Simulation summary

Within WC, YZr3 [P6_3/mmc] is found to have a D(E) averaged from about 0.2 eV below to about 0.2 eV above EF of 0.948 states/eV per atom.
a La4Ag3Cu(110) slab [P4/mmm] (slab thickness = 5.2 Å) was studied in HSE06 hybrid DFT, where its D(E) averaged from about 0.2 eV below to about 0.2 eV above EF equals 1.056 states/eV per atom.
a WCo(11-20) slab [R-3m] (slab thickness = 8.0 Å) was studied in MS0, where its D(E) averaged from about 0.2 eV below to about 0.2 eV above EF equals 0.882 states/eV per atom, its spin polarization near the Fermi level equals -10.58 % and its maximum spin magnetic moment on a single atom equals 1.613 μB.
Within GGA-PBEsol, a Sr2InSn(110) slab [Fm-3m] (slab thickness = 5.6 Å) (remark: doubtful) is found to have a D(E) averaged from about 0.2 eV below to about 0.2 eV above EF of 0.681 states/eV per atom.
Within HSE06 hybrid DFT, a (010) film of RhCu5 (about 7 Å thick) is found to have a D(E) averaged from about 0.2 eV below to about 0.2 eV above EF of 0.255 states/eV per atom.
Within SCAN+rVV10, a HfZr2Rh3(010) slab [Immm] (slab thickness = 8.7 Å) is found to have a D(E) averaged from about 0.2 eV below to about 0.2 eV above EF of 0.771 states/eV per atom.
The (100) surface of Ti5IrGa2 [I4/mmm] (11.3 Å film) was studied in r2SCAN meta-GGA, where its D(E) averaged from about 0.2 eV below to about 0.2 eV above EF equals 0.998 states/eV per atom.
a PtNi4Cu4(100) slab [I4/mmm] (slab thickness = 7.6 Å) was studied in GGA-PBEsol, where its D(E) averaged from about 0.2 eV below to about 0.2 eV above EF equals 1.174 states/eV per atom, its spin polarization near the Fermi level equals -56.44 % and its maximum spin magnetic moment on a single atom equals 0.635 μB.
Within r2SCAN meta-GGA, a Cu7Al3(100) slab [C2/m] (slab thickness = 19.2 Å) is found to have a D(E) averaged from about 0.2 eV below to about 0.2 eV above EF of 0.288 states/eV per atom.
a Mg4Au2Sn(0001) slab [R-3m] (slab thickness = 7.7 Å) was studied in MS-PBEl, where its D(E) averaged from about 0.2 eV below to about 0.2 eV above EF equals 0.303 states/eV per atom.
a Hf3SiN(110) slab [Cmcm] (slab thickness = 9.6 Å) was studied in GGA-PBEsol, where its D(E) averaged from about 0.2 eV below to about 0.2 eV above EF equals 0.702 states/eV per atom.
Within HSE06 hybrid DFT, SrIrNiZn [R3m] is found to have a D(E) averaged from about 0.2 eV below to about 0.2 eV above EF of 0.380 states/eV per atom and a Fermi velocity averaged over the Fermi surface of 5.552 10⁵ m/s.
rutile MoO2 [P42/mnm] was studied in GGA-PBEsol, where its D(E) averaged from about 0.2 eV below to about 0.2 eV above EF equals 0.321 states/eV per atom.
Ti2Te [I4/mmm] was studied in HISS, where its D(E) averaged from about 0.2 eV below to about 0.2 eV above EF equals 0.494 states/eV per atom and its Fermi velocity averaged over the Fermi surface equals 5.487 10⁵ m/s.
Hf3TaRh2 [P4/mmm] was studied in DFT-LDA, where its D(E) averaged from about 0.2 eV below to about 0.2 eV above EF equals 0.672 states/eV per atom.
Within BEEF-vdW, a (001) film of MnAl2Ge (about 8 Å thick (on the ordered crystal's own axes)) is found to have a D(E) averaged from about 0.2 eV below to about 0.2 eV above EF of 0.402 states/eV per atom and a maximum spin magnetic moment on a single atom of 0.661 μB.